First-principles data

We ran r²SCAN+rVV10 with HSE06 band edges on NiGe(001) on top of Bi4Si3O12(100) (remark: this method failed a lab check: a barrier's change between two metals on one substrate) and found that its hole barrier is 2.84 eV.

When Al3Si on amorphous Al2O3 is calculated with r²SCAN with HSE06 band edges (remark: a learned potential made the glass; doubtful), the hole barrier is 4.745 eV.